Calculated properties

HSE06 on r²SCAN geometries predicts that an O atom (bonded to 4 In; 2.63 Å from the defect) at an O vacancy (charge +2; the missing O was bonded to 3 In and 1 Ga; nearest metals In at 2.2 Å, Ga at 2.2 Å, In at 2.3 Å, In at 2.5 Å and In at 3.3 Å) in non-crystalline In-Ga oxide of metal composition In:Ga = 3:1 (remark: such values missed their lab check; a learned potential made the glass; the structure isn't a minimum in HSE06) has a nuclear quadrupole coupling constant C_Q of ¹⁷O of 2.24 MHz.